DFT results

Hf₂SrBa₃Se₈ in #6 / HSE06 / mean distance from Ba to its 6 nearest neighbours: 3.357 Å / mean distance from Sr to its 6 nearest neighbours: 3.268 Å
BaTiO3 in C2221, Rb substituting for Ba (site 2 of 2), 1 in 6 / r2SCAN+D3(BJ)-ATM / substitution energy: 4.86 eV
AgNiMg₂ in #123 / LDA / density of states within about 0.4 eV of the Fermi level: 0.410 states/eV per atom
Pd₂LaCaAs₂ in #164, neutral calcium vacancy (V(Ca)), supercell size: 24 atoms, reference: pure elements / optB88-vdW (remark: doubtful: it includes the strain energy of another functional's geometry) / formation energy: 4.07 eV